DFT results

## cubic titanium nitride [Fm-3m], in compression along [110], other stresses relaxed
r2SCAN results
remark: past the first instability in r2SCAN
distance between the Ti-N neighbours that the load stretches most (at 26% compressive strain): 2.156 Å
distance between the Ti-N neighbours that the load stretches most (at 26.5% compressive strain): 2.159 Å
distance between the Ti-N neighbours that the load stretches most (at 27% compressive strain): 2.163 Å
distance between the Ti-N neighbours that the load stretches most (at 28% compressive strain): 2.173 Å